Crystal, Symmetry, Case, observed, Functional, Remark, Result
tetragonal U2AsPS2, P4/nmm, 1 + 1 superlattice, -, DFT-HSE06, -, computed band gap 0.00 eV
B2 ruthenium monosilicide, -, -, -, DFT-PBEsol, -, mean atomic volume 12.3 Å³/atom
ZrSeHBr, R3m, -, -, rev-vdW-DF2, -, mean atomic volume 19.0 Å³/atom
monoclinic Ir3PtCoNi, Pc, 2 + 2 superlattice, -, DFT-HSE06, -, DOS within ~0.4 eV of EF 0.597 states/eV per atom
Ti8CoIr, P4/m, 1 + 1 superlattice, -, SCAN, -, DOS within ~0.4 eV of EF 1.176 states/eV per atom
ZrTiSi2O8, Pmma, 2 + 2 superlattice, -, SevenNet-l3i5 (machine-learned potential), -, mean atomic volume 10.7 Å³/atom
trigonal Hf6CN, P312, -, -, DFT-r2SCAN, -, mean atomic volume 17.7 Å³/atom
CdNiSn2N4, P2221, 2 + 2 superlattice, -, SevenNet-l3i5 (machine-learned potential), -, Voigt–Reuss–Hill shear modulus 35.86 GPa; polycrystalline Young's modulus (Hill) 98.01 GPa; Voigt-Reuss-Hill Poisson ratio ν_VRH 0.366; polycrystalline longitudinal sound velocity 5.098 km s⁻¹; polycrystalline transverse sound velocity 2.341 km s⁻¹; elastic-constant Debye temperature TD 320.3 K
PdPtB, Pmn21, 1 + 1 superlattice, -, LDA+SOC, -, DOS within ~0.4 eV of EF 0.284 states/eV per atom
AlB2-type chromium diboride, -, -, "formation enthalpy = -31 kcal/mol (C32, hexagonal)", RPA@PBEsol, doubtful: it includes the strain energy of another functional's geometry, formation enthalpy -0.31 eV/atom
trigonal CsAlAsH, P3m1, -, -, DFT (LDA), -, effective mass of electrons 0.21 mₑ
MoSi, Pnma, -, -, DFT-HSE06, "doubtful: the average over energy may be far from the value at the Fermi level itself, and can even change the other way", DOS within ~0.4 eV of EF 0.264 states/eV per atom
rhombohedral Er2BiSe, R-3m, -, -, HISS, -, computed band gap 0.00 eV
FeNi2W, P4/mmm, -, -, RPA@PBEsol, doubtful: it includes the strain energy of another functional's geometry, formation enthalpy 0.08 eV/atom
ZrIr2Sn, Cmcm, -, -, DFT-r2SCAN, -, mean atomic volume 18.0 Å³/atom
monoclinic lanthanum lutetium oxide, P2/c, 2 + 2 superlattice, -, HSE06+BSE, -, real part of the complex refractive index at 589 nm with excitonic effects 2.170
Ga2In2PAs3, Pmm2, -, -, DFT-HSE06, -, reciprocal of the direction-averaged inverse hole effective mass 0.123 mₑ
hexagonal Zr6FeSe2, P-62m, -, -, DFT-r2SCAN, -, mean atomic volume 19.3 Å³/atom
Ti6AlSn, P-3m1, 2 + 2 superlattice, -, DFT-PBEsol, -, mean atomic volume 16.8 Å³/atom
monoclinic MgHfZr, P2/m, 1 + 1 superlattice, -, DFT-PBEsol, -, incompressibility 76 GPa
zinc tin trioxide, -, "two-dimensional crystal, two layers, parallel, O over a deeper O", -, HSE12s, doubtful, IP 6.43 eV
orthorhombic Cu4NiAg, Amm2, -, -, DFT-PBEsol, -, mean atomic volume 12.1 Å³/atom
tetragonal Cr2Mn3Al, P4/mmm, -, -, M06-SX, -, DOS within ~0.4 eV of EF 0.197 states/eV per atom
rhombohedral Sr2CoGe, R3m, -, -, vdW-DF2, doubtful: it includes the strain energy of another functional's geometry, formation enthalpy -0.26 eV/atom